Computed values

| formula | symmetry | theory | result |
|---|---|---|---|
| Li4 O4 Rh1 | P-1, triclinic | DFT-r2SCAN | μ_0M_s 0.13 T |
| Ca6PdAg5 | Cmmm | DFT-r2SCAN | Drude plasma energy ħΩ_p 5.68 eV; √⟨v_F²⟩ 6.38 ×10⁵ m/s; ρλ 11.0 ×10⁻¹⁶ Ω m²; lowest free-carrier plasma energy 5.60 eV; largest principal plasma frequency 5.75 eV; resistivity–mean free path product along the best axis 10.8 ×10⁻¹⁶ Ω m² |
| RbInF4·2H2O | C2/c, monoclinic | r2SCAN shifted to the HSE06 gap | direct-transition absorption onset at α = 1 × 10⁴ cm⁻¹ 7.74 eV; calculated blueshift of the absorption onset from the bandgap 0.59 eV; direct-transition absorption onset at α = 10 × 10⁴ cm⁻¹ 8.16 eV; absorption coefficient at 589 nm from direct transitions 0.00 per μm; theoretical maximum power conversion efficiency of a 0.5 μm thick solar cell from direct absorption 0.0 % |
| Be1 Cl6 Zn2 | C2/c, monoclinic | r2SCAN+rVV10 | ⟨q_Bader⟩(Zn) 1.19 e; ⟨q_Bader⟩(Be) 1.72 e; ⟨q_Bader⟩(Cl) -0.68 e |